| Crystal | Space group | System | Theory | Remark | Result |
|---|---|---|---|---|---|
| Cu6 Pd1 Pt1 | Fm-3m | - | r²SCAN | - | formation energy -0.14 eV/atom |
| ScBi2FeO6 | R3 | +0.75% uniaxial strain along [0001] | SCAN | not the ground state | magnetic moment 0.50 μB/atom |
| Hf2 In1 Li1 O6 | Pmm2 | at 6 GPa | GGA-PBEsol | - | volume 13.2 Å³/atom |
| Mg2V3FeO8 | C2/m | - | PBE+U | - | formation energy -2.58 eV/atom |
| Cu1 Fe1 O7 V2 | C2 | - | GGA-PBEsol | - | shortest distance from Fe to its first shell of neighbours 1.934 Å; longest distance from Fe to its first shell of neighbours 2.041 Å |
| ordered Cd0.2Zn0.8S | R3m | on the lattice of CdZn4Se5 | GGA-PBEsol | - | hole mass (harmonic mean over directions) 0.403 m_e |
| WMoS3Te | P3m1 | +1.5% biaxial strain in the (0001) plane | PBE+D3(BJ) | - | strain normal to the (0001) plane -0.627 % |
| Br2 Cu1 Li1 | P-4m2 | -0.75% biaxial strain in the (001) plane | PBE+D3(BJ) | - | energy relative to the unstrained cell 0.203 meV/atom; mean in-plane stress, positive in tension -0.198 GPa |